Computed values

PET-OMAD-S (machine-learned potential) run on BrPSbTl [R3m, No. 160], neutral vacancy on the Sb sublattice, 28-site supercell, all Δμ = 0 relative to the elemental phases finished: E_f = 1.97 eV
PBE run on NTiW [P3m1, No. 156], neutral interstitial O atom, 27-site supercell, all Δμ = 0 relative to the elemental phases finished: E_f = -1.59 eV
PBEsol run on cubic Rb2Te, neutral vacancy on the Te sublattice, 24-atom simulation cell, Te-rich chemical potentials finished: E_f = 3.48 eV
r²SCAN+rVV10 run on TaC [P63mc], neutral C vacancy (site 2 of 2), 32-atom cell, Ta-rich (remark: doubtful: it includes the strain energy of another functional's geometry) finished: E_f = 1.29 eV
LDA run on L12 Mg3Sn, neutral Mg antisite on the Sn site, 32-atom simulation cell, Sn-rich chemical potentials (remark: doubtful) finished: E_f = 0.95 eV
PBEsol run on MoN2Zr [P-6m2, No. 187], neutral vacancy on the Mo sublattice, 32-site supercell, all Δμ = 0 relative to the elemental phases finished: E_f = 0.19 eV
PET-MAD-S 1.6 (machine-learned potential) run on Pd2Pt [P-3m1, No. 164], neutral vacancy on the Pd sublattice (next to 6 Pd and 6 Pt), 24-atom simulation cell, Pd-rich chemical potentials finished: E_f = 1.08 eV
LDA run on ordered MgIn0.5Ga1.5O4 [R-3m, No. 166], neutral vacancy on the Mg sublattice, 28-site supercell, all Δμ = 0 relative to the elemental phases (remark: doubtful: it includes the strain energy of another functional's geometry) finished: E_f = 9.40 eV